Calculated properties

r2SCAN ΔSCF on r2SCAN+rVV10 geometries predicts that a surface Hf atom (bonded to 3 O and 4 F, and to O of the adsorbate; 2.1 Å below the adsorbate-free surface's top heavy atom) beside intact adsorbed acetone on monoclinic HfO₂(-111) fluorinated to 18.3 F atoms/nm² (areal coverage of 0.76 per square nanometer) (remark: its lab check passed, but had no case like this; the surface is metastable, as it has a lower form; its calibration, in a metal, may not carry over; a bond of the surface opens; less sure for a transition metal in a compound) has a Hf 4f7/2 binding energy (referenced to the vacuum level of the adsorbate-free surface, calibrated to one measured line) of 24.78 eV.